Relaxed structures from a DFT study of interstitial As at the Frank partial of interstitial type in Si (Fd-3m)

They can include metastable forms and reference structures, such as a clean host or a free molecule. Learned potentials proposed many of the starting structures, and made any amorphous part.

The defect in the dipole's cell (AsSi624, net moment 1 μB), relaxed in r2SCAN:
625
Lattice="20.0514 -20.3168 -0.0005 20.2121 20.3168 -0.0013 0 0 15.3992" pbc="T T T"
Si 25.354 -12.409 0.018
Si 18.65 -9.759 0.015
Si 14.121 -9.154 0
Si 20.898 -9.016 0.037
Si 14.138 -6.763 0.04
Si 18.801 9.021 0.037
Si 21.046 9.779 0.014
Si 14.338 12.388 0.019
Si 25.369 -10.07 0.055
Si 27.655 -9.55 0.099
Si 27.652 -7.175 0.112
Si 20.924 -6.666 0.077
Si 29.93 -6.643 0.1
Si 23.203 -5.986 0.099
Si 16.373 -5.896 0.065
Si 29.958 -4.278 0.116
Si 23.252 -3.609 0.141
Si 16.389 -3.516 0.117
Si 11.804 -2.804 0.118
Si 18.667 -2.739 0.128
Si 21.052 2.753 0.13
Si 27.899 2.84 0.141
Si 23.332 3.539 0.122
Si 16.459 3.6 0.139
Si 23.331 5.929 0.06
Si 16.501 5.976 0.099
Si 9.78 6.549 0.131
Si 18.779 6.67 0.077
Si 12.047 7.125 0.118
Si 12.045 9.503 0.099
Si 14.326 10.045 0.057
Si 25.541 -2.914 0.171
Si 18.723 -0.366 0.193
Si 21 0.377 0.196
Si 14.173 2.888 0.167
Si 9.759 4.155 0.176
Si 25.536 -0.49 0.291
Si 14.181 0.47 0.28
Si 11.919 -0.294 0.425
Si 27.792 0.248 0.493
Si 8.293 -1.331 1.47
Si 31.387 1.38 1.489
Si 6.005 -1.13 1.594
Si 33.667 1.148 1.601
Si 35.808 -1.945 1.749
Si 33.688 -1.116 1.685
Si 5.947 1.13 1.651
Si 3.836 1.957 1.737
Si 37.799 1.98 1.733
Si 22.075 18.357 1.731
Si 19.734 -19.145 1.75
Si 17.553 -15.996 1.835
Si 6.383 -4.75 1.839
Si 8.504 -3.623 1.839
Si 31.189 3.694 1.837
Si 33.31 4.807 1.835
Si 22.123 16.018 1.834
Si 19.926 19.162 1.751
Si 24.114 -16.063 1.868
Si 19.748 -15.208 1.853
Si 26.441 -13.261 1.943
Si 13.092 -13.181 1.859
Si 19.748 -12.879 1.896
Si 15.274 -12.218 1.882
Si 21.982 -12.158 1.917
Si 15.279 -9.861 1.922
Si 10.816 -9.536 1.883
Si 17.506 -9.014 1.944
Si 10.858 -7.165 1.881
Si 33.331 -4.748 1.894
Si 35.62 -4.25 1.869
Si 6.36 4.733 1.898
Si 26.684 6.207 1.903
Si 28.846 7.292 1.866
Si 22.196 9.045 1.942
Si 28.885 9.655 1.872
Si 24.418 9.919 1.917
Si 17.705 12.154 1.918
Si 24.426 12.272 1.884
Si 19.937 12.888 1.896
Si 13.253 13.243 1.942
Si 26.612 13.244 1.862
Si 19.931 15.22 1.853
Si 28.743 -10.461 2.029
Si 22.001 -9.826 1.959
Si 24.277 -9.213 1.983
Si 31.008 -7.533 2.034
Si 24.295 -6.857 2.019
Si 17.523 -6.653 1.986
Si 26.575 -6.259 2.043
Si 12.984 -6.016 1.968
Si 19.785 -5.885 2.005
Si 12.973 -3.584 2.033
Si 19.819 -3.519 2.047
Si 15.236 -2.732 2.049
Si 19.892 3.532 2.047
Si 26.681 3.82 1.953
Si 19.922 5.896 2.005
Si 13.114 6.195 2.046
Si 22.181 6.682 1.982
Si 15.393 6.82 2.02
Si 8.695 7.48 2.041
Si 15.414 9.183 1.984
Si 17.687 9.818 1.96
Si 10.961 10.412 2.028
Si 26.621 -3.868 2.074
Si 28.946 -3.391 2.077
Si 22.108 -2.796 2.067
Si 22.144 -0.41 2.129
Si 17.581 0.422 2.124
Si 17.604 2.798 2.067
Si 24.492 2.77 2.064
Si 10.795 3.151 2.135
Si 13.076 3.791 2.082
Si 15.313 -0.339 2.177
Si 24.418 0.346 2.182
Si 28.856 -1.049 2.358
Si 10.879 0.716 2.426
Si 8.824 -0.064 3.333
Si 30.778 0.081 3.304
As 28.567 1.55 3.3
Si 5.026 -1.916 3.541
Si 34.639 1.943 3.548
Si 32.491 -1.605 3.613
Si 2.869 -1.153 3.646
Si 36.794 1.172 3.648
Si 7.148 1.597 3.571
Si 20.749 -18.343 3.679
Si 36.824 -1.142 3.664
Si 2.835 1.158 3.662
Si 18.913 18.356 3.679
Si 20.825 -16.002 3.774
Si 23.042 -15.269 3.796
Si 16.46 -15.227 3.765
Si 23.074 -12.957 3.84
Si 16.426 -12.906 3.807
Si 18.638 -12.107 3.825
Si 11.983 -10.151 3.814
Si 7.572 -7.675 3.795
Si 9.71 -6.521 3.801
Si 5.177 -4.203 3.755
Si 9.728 -4.134 3.787
Si 32.253 -3.901 3.821
Si 7.445 3.879 3.82
Si 34.504 4.235 3.751
Si 30.065 4.468 3.777
Si 30.055 6.779 3.796
Si 32.186 7.83 3.79
Si 27.742 10.281 3.813
Si 21.049 12.12 3.824
Si 23.258 12.939 3.806
Si 16.614 12.956 3.841
Si 16.639 15.27 3.797
Si 23.22 15.257 3.765
Si 18.853 16.014 3.774
Si 25.354 -12.408 3.87
Si 25.369 -10.069 3.908
Si 18.64 -9.769 3.867
Si 14.141 -9.124 3.852
Si 20.886 -9.033 3.888
Si 14.147 -6.743 3.891
Si 20.904 -6.689 3.928
Si 23.177 -6.027 3.948
Si 16.381 -5.886 3.916
Si 23.332 5.931 3.913
Si 16.501 5.976 3.949
Si 18.779 6.67 3.927
Si 25.555 6.838 3.884
Si 18.801 9.022 3.887
Si 25.576 9.223 3.85
Si 21.047 9.779 3.865
Si 14.326 10.045 3.908
Si 14.338 12.389 3.87
Si 27.656 -9.551 3.953
Si 27.654 -7.175 3.969
Si 29.929 -6.632 3.99
Si 29.955 -4.26 4.036
Si 23.208 -3.666 3.986
Si 16.393 -3.51 3.967
Si 25.481 -3.005 4.01
Si 11.804 -2.805 3.97
Si 18.671 -2.735 3.978
Si 18.722 -0.364 4.042
Si 20.998 0.379 4.042
Si 21.043 2.753 3.977
Si 14.172 2.889 4.017
Si 23.316 3.549 3.964
Si 16.459 3.601 3.989
Si 27.868 3.605 3.977
Si 9.759 4.155 4.026
Si 9.78 6.549 3.981
Si 12.047 7.125 3.968
Si 12.045 9.502 3.952
Si 25.437 -0.616 4.133
Si 14.181 0.471 4.129
Si 11.918 -0.294 4.276
Si 27.745 -0.349 4.315
Si 8.293 -1.33 5.32
Si 31.368 1.365 5.302
Si 6.005 -1.129 5.444
Si 33.658 1.15 5.45
Si 33.715 -1.115 5.518
Si 5.947 1.131 5.501
Si 19.736 -19.145 5.6
Si 35.83 -1.946 5.591
Si 3.836 1.956 5.587
Si 37.802 1.981 5.582
Si 22.075 18.358 5.58
Si 19.926 19.162 5.599
Si 24.114 -16.063 5.718
Si 17.554 -15.995 5.684
Si 19.749 -15.206 5.703
Si 13.086 -13.189 5.716
Si 19.749 -12.877 5.746
Si 15.269 -12.223 5.738
Si 10.815 -9.541 5.743
Si 10.858 -7.169 5.739
Si 6.382 -4.749 5.69
Si 35.621 -4.248 5.72
Si 8.503 -3.623 5.69
Si 31.173 3.679 5.668
Si 6.36 4.733 5.748
Si 33.302 4.797 5.683
Si 28.844 7.278 5.746
Si 28.883 9.645 5.749
Si 24.426 12.273 5.736
Si 19.937 12.889 5.746
Si 26.612 13.245 5.715
Si 19.931 15.22 5.703
Si 22.123 16.018 5.684
Si 26.441 -13.261 5.794
Si 21.984 -12.155 5.769
Si 15.276 -9.864 5.775
Si 22.004 -9.823 5.811
Si 24.281 -9.207 5.837
Si 17.504 -9.016 5.797
Si 17.521 -6.654 5.839
Si 12.984 -6.017 5.821
Si 33.331 -4.751 5.75
Si 22.181 6.681 5.836
Si 22.196 9.044 5.795
Si 15.414 9.183 5.835
Si 17.687 9.817 5.81
Si 24.417 9.92 5.775
Si 17.705 12.153 5.768
Si 13.255 13.24 5.798
Si 28.743 -10.462 5.882
Si 31.012 -7.543 5.9
Si 24.3 -6.849 5.873
Si 26.583 -6.248 5.9
Si 19.783 -5.887 5.858
Si 26.612 -3.849 5.938
Si 12.972 -3.585 5.886
Si 19.818 -3.521 5.9
Si 22.107 -2.799 5.916
Si 15.235 -2.733 5.9
Si 17.604 2.797 5.917
Si 24.472 2.756 5.886
Si 19.891 3.532 5.898
Si 13.076 3.791 5.932
Si 19.921 5.896 5.855
Si 13.114 6.195 5.897
Si 26.691 6.158 5.853
Si 15.393 6.82 5.871
Si 8.695 7.479 5.892
Si 10.963 10.406 5.885
Si 28.916 -3.301 6.026
Si 22.136 -0.414 5.973
Si 15.312 -0.34 6.027
Si 24.408 0.34 6.026
Si 17.58 0.421 5.974
Si 10.796 3.15 5.985
Si 26.677 3.744 5.971
Si 10.879 0.716 6.276
Si 28.844 -0.92 6.368
Si 8.823 -0.064 7.183
Si 30.857 0.067 7.162
Si 5.025 -1.916 7.391
Si 32.529 -1.594 7.444
Si 7.149 1.598 7.42
Si 34.639 1.945 7.394
Si 20.748 -18.342 7.529
Si 2.869 -1.151 7.495
Si 36.828 -1.141 7.515
Si 2.835 1.159 7.512
Si 36.794 1.173 7.495
Si 18.915 18.358 7.529
Si 20.825 -16.002 7.624
Si 23.043 -15.268 7.646
Si 16.461 -15.225 7.614
Si 5.177 -4.202 7.606
Si 9.728 -4.132 7.639
Si 29.971 4.189 7.628
Si 34.503 4.238 7.599
Si 29.991 6.583 7.648
Si 32.127 7.737 7.644
Si 16.64 15.271 7.647
Si 23.22 15.258 7.615
Si 18.853 16.015 7.623
Si 23.075 -12.956 7.691
Si 16.431 -12.903 7.658
Si 25.356 -12.406 7.72
Si 18.644 -12.099 7.676
Si 11.958 -10.215 7.666
Si 18.65 -9.759 7.718
Si 14.12 -9.155 7.703
Si 20.898 -9.016 7.739
Si 7.57 -7.668 7.65
Si 14.137 -6.764 7.742
Si 9.709 -6.518 7.655
Si 32.247 -3.888 7.669
Si 7.446 3.879 7.67
Si 18.801 9.021 7.737
Si 25.568 9.242 7.717
Si 21.046 9.779 7.716
Si 27.737 10.291 7.674
Si 21.049 12.12 7.675
Si 14.34 12.387 7.723
Si 23.257 12.939 7.657
Si 16.614 12.956 7.69
Si 25.372 -10.066 7.76
Si 27.658 -9.545 7.805
Si 27.657 -7.168 7.823
Si 20.924 -6.665 7.779
Si 29.933 -6.626 7.848
Si 23.203 -5.984 7.799
Si 16.372 -5.897 7.767
Si 23.246 -3.607 7.84
Si 16.387 -3.517 7.818
Si 11.804 -2.805 7.821
Si 18.666 -2.74 7.829
Si 21.045 2.751 7.827
Si 27.914 2.832 7.804
Si 23.324 3.534 7.814
Si 16.459 3.6 7.839
Si 23.332 5.925 7.764
Si 16.501 5.976 7.799
Si 9.781 6.548 7.832
Si 18.779 6.669 7.777
Si 25.542 6.864 7.768
Si 12.048 7.122 7.82
Si 12.046 9.499 7.806
Si 14.326 10.044 7.759
Si 29.951 -4.25 7.91
Si 25.533 -2.907 7.866
Si 18.719 -0.368 7.891
Si 20.995 0.375 7.891
Si 14.173 2.888 7.866
Si 9.76 4.155 7.876
Si 25.526 -0.481 7.98
Si 14.181 0.47 7.979
Si 11.919 -0.294 8.126
Si 27.789 0.269 8.116
Si 8.291 -1.329 9.171
Si 31.372 1.347 9.163
Si 6.003 -1.127 9.294
Si 33.662 1.149 9.297
Si 19.733 -19.143 9.449
Si 35.836 -1.947 9.444
Si 33.727 -1.113 9.371
Si 5.947 1.132 9.35
Si 3.836 1.957 9.437
Si 37.797 1.982 9.432
Si 22.073 18.362 9.429
Si 17.554 -15.993 9.534
Si 6.38 -4.745 9.542
Si 8.502 -3.621 9.54
Si 31.184 3.651 9.531
Si 33.302 4.787 9.535
Si 22.12 16.024 9.531
Si 19.923 19.164 9.451
Si 24.115 -16.063 9.568
Si 19.75 -15.204 9.553
Si 26.443 -13.26 9.644
Si 13.08 -13.201 9.565
Si 19.753 -12.873 9.596
Si 15.263 -12.227 9.586
Si 21.988 -12.149 9.618
Si 15.274 -9.87 9.624
Si 10.811 -9.559 9.589
Si 17.503 -9.017 9.646
Si 10.857 -7.181 9.586
Si 33.331 -4.741 9.597
Si 35.623 -4.249 9.57
Si 6.361 4.734 9.598
Si 28.841 7.232 9.583
Si 22.194 9.041 9.645
Si 28.887 9.612 9.588
Si 24.41 9.929 9.634
Si 17.705 12.153 9.617
Si 24.421 12.28 9.592
Si 19.935 12.89 9.595
Si 13.256 13.248 9.646
Si 26.608 13.249 9.568
Si 19.931 15.221 9.552
Si 28.745 -10.459 9.732
Si 22.011 -9.814 9.66
Si 24.287 -9.193 9.685
Si 24.31 -6.83 9.721
Si 17.522 -6.656 9.688
Si 26.592 -6.218 9.747
Si 12.981 -6.024 9.67
Si 19.785 -5.884 9.707
Si 12.971 -3.589 9.735
Si 19.819 -3.521 9.749
Si 24.479 2.748 9.745
Si 19.892 3.529 9.749
Si 26.738 3.612 9.725
Si 19.92 5.894 9.706
Si 26.721 6.064 9.66
Si 13.116 6.19 9.746
Si 22.18 6.675 9.687
Si 15.393 6.819 9.721
Si 8.697 7.481 9.742
Si 15.415 9.181 9.685
Si 17.686 9.817 9.659
Si 10.964 10.409 9.737
Si 31.013 -7.536 9.753
Si 26.627 -3.809 9.784
Si 28.906 -3.175 9.836
Si 22.108 -2.793 9.768
Si 15.234 -2.736 9.75
Si 22.134 -0.414 9.824
Si 17.58 0.42 9.825
Si 17.604 2.796 9.767
Si 10.796 3.149 9.835
Si 13.077 3.788 9.782
Si 15.312 -0.342 9.877
Si 24.401 0.348 9.876
Si 28.815 -0.724 10.132
Si 10.88 0.716 10.126
Si 8.823 -0.062 11.032
Si 30.857 0.081 11.036
Si 5.022 -1.91 11.241
Si 34.635 1.94 11.249
Si 32.526 -1.586 11.29
Si 2.864 -1.151 11.347
Si 36.791 1.172 11.347
Si 7.148 1.598 11.27
Si 20.748 -18.341 11.378
Si 36.828 -1.142 11.37
Si 2.834 1.16 11.361
Si 18.915 18.358 11.383
Si 20.826 -16 11.473
Si 23.044 -15.265 11.495
Si 16.46 -15.226 11.465
Si 23.078 -12.953 11.54
Si 16.429 -12.904 11.506
Si 18.643 -12.099 11.524
Si 11.957 -10.221 11.514
Si 9.708 -6.526 11.5
Si 5.173 -4.196 11.454
Si 9.727 -4.137 11.486
Si 32.248 -3.878 11.517
Si 7.445 3.879 11.519
Si 29.965 4.177 11.481
Si 34.503 4.232 11.452
Si 29.987 6.571 11.497
Si 32.123 7.731 11.492
Si 25.578 9.202 11.545
Si 27.739 10.271 11.511
Si 21.046 12.121 11.523
Si 27.783 12.635 11.491
Si 16.617 12.955 11.54
Si 23.248 12.955 11.503
Si 16.643 15.27 11.496
Si 23.214 15.27 11.463
Si 18.855 16.015 11.473
Si 25.358 -12.401 11.569
Si 25.375 -10.059 11.607
Si 18.65 -9.759 11.566
Si 14.118 -9.158 11.551
Si 20.899 -9.013 11.587
Si 14.138 -6.767 11.591
Si 20.926 -6.662 11.628
Si 23.206 -5.978 11.649
Si 16.373 -5.897 11.616
Si 23.335 5.917 11.613
Si 16.5 5.974 11.648
Si 18.777 6.669 11.626
Si 25.566 6.805 11.582
Si 18.798 9.021 11.587
Si 12.049 9.491 11.649
Si 21.042 9.778 11.564
Si 14.327 10.046 11.607
Si 14.341 12.39 11.57
Si 27.661 -9.536 11.651
Si 27.658 -7.155 11.667
Si 29.924 -6.582 11.677
Si 29.94 -4.182 11.724
Si 23.251 -3.601 11.69
Si 16.389 -3.518 11.667
Si 25.537 -2.894 11.718
Si 11.803 -2.807 11.669
Si 18.668 -2.74 11.679
Si 18.722 -0.367 11.742
Si 20.999 0.375 11.744
Si 21.048 2.749 11.677
Si 27.895 2.836 11.673
Si 14.173 2.887 11.717
Si 23.326 3.533 11.667
Si 16.46 3.599 11.689
Si 9.759 4.154 11.725
Si 9.781 6.547 11.681
Si 12.049 7.117 11.667
Si 25.526 -0.468 11.832
Si 14.181 0.469 11.829
Si 11.918 -0.295 11.976
Si 27.782 0.303 11.983
Si 8.292 -1.329 13.018
Si 31.371 1.36 13.027
Si 6.004 -1.128 13.144
Si 33.712 -1.114 13.229
Si 5.947 1.132 13.201
Si 33.659 1.15 13.156
Si 19.734 -19.144 13.299
Si 35.824 -1.945 13.294
Si 3.835 1.957 13.286
Si 37.8 1.982 13.281
Si 22.071 18.361 13.285
Si 19.921 19.163 13.305
Si 24.114 -16.063 13.417
Si 17.555 -15.993 13.383
Si 19.75 -15.204 13.402
Si 13.081 -13.198 13.412
Si 19.753 -12.873 13.444
Si 15.265 -12.225 13.434
Si 10.811 -9.558 13.436
Si 10.858 -7.18 13.433
Si 6.38 -4.745 13.385
Si 33.333 -4.74 13.443
Si 35.624 -4.249 13.417
Si 8.502 -3.62 13.386
Si 31.184 3.662 13.385
Si 6.36 4.733 13.447
Si 33.303 4.791 13.386
Si 28.841 7.235 13.431
Si 28.888 9.614 13.433
Si 24.407 9.935 13.449
Si 24.42 12.285 13.421
Si 19.936 12.89 13.446
Si 26.608 13.251 13.406
Si 19.931 15.221 13.403
Si 22.121 16.022 13.386
Si 26.442 -13.262 13.492
Si 21.988 -12.149 13.467
Si 15.275 -9.868 13.472
Si 22.011 -9.815 13.509
Si 24.287 -9.193 13.533
Si 17.504 -9.016 13.494
Si 17.523 -6.655 13.536
Si 12.981 -6.024 13.518
Si 26.719 6.074 13.512
Si 22.179 6.677 13.53
Si 22.193 9.042 13.489
Si 15.414 9.182 13.534
Si 17.687 9.817 13.51
Si 17.705 12.153 13.469
Si 13.255 13.248 13.492
Si 28.743 -10.461 13.577
Si 31.013 -7.544 13.568
Si 24.31 -6.83 13.569
Si 26.592 -6.219 13.594
Si 19.786 -5.884 13.556
Si 26.632 -3.81 13.63
Si 12.972 -3.589 13.583
Si 19.822 -3.52 13.599
Si 22.111 -2.792 13.62
Si 15.234 -2.735 13.599
Si 17.606 2.796 13.617
Si 24.483 2.752 13.602
Si 19.895 3.529 13.599
Si 26.736 3.628 13.594
Si 13.076 3.789 13.632
Si 19.92 5.895 13.553
Si 13.115 6.192 13.597
Si 15.393 6.819 13.57
Si 8.696 7.48 13.589
Si 10.964 10.405 13.569
Si 28.912 -3.175 13.681
Si 22.141 -0.413 13.679
Si 15.313 -0.342 13.727
Si 24.409 0.35 13.737
Si 17.581 0.42 13.675
Si 10.795 3.15 13.685
Si 28.801 -0.726 13.992
Si 10.879 0.716 13.975
Si 8.823 -0.064 14.882
Si 30.84 0.1 14.897
Si 5.026 -1.916 15.091
Si 32.499 -1.586 15.147
Si 7.149 1.598 15.12
Si 34.642 1.945 15.099
Si 20.747 -18.343 15.228
Si 2.87 -1.151 15.197
Si 36.815 -1.142 15.222
Si 2.835 1.159 15.212
Si 36.795 1.172 15.195
Si 18.906 18.357 15.235
Si 20.824 -16.003 15.323
Si 23.042 -15.269 15.345
Si 16.463 -15.225 15.314
Si 7.57 -7.665 15.335
Si 9.709 -6.516 15.345
Si 5.177 -4.203 15.304
Si 9.727 -4.131 15.334
Si 29.963 4.194 15.332
Si 34.506 4.238 15.302
Si 29.993 6.587 15.347
Si 32.128 7.741 15.339
Si 27.736 10.295 15.347
Si 16.64 15.271 15.346
Si 23.22 15.257 15.314
Si 18.853 16.015 15.324
Si 23.074 -12.958 15.389
Si 16.433 -12.902 15.353
Si 18.645 -12.099 15.372
Si 11.959 -10.212 15.362
Si 32.252 -3.887 15.364
Si 7.445 3.88 15.369
Si 25.533 6.886 15.386
Si 25.562 9.256 15.371
Si 21.049 12.12 15.373
Si 23.258 12.937 15.353
Si 16.614 12.956 15.39
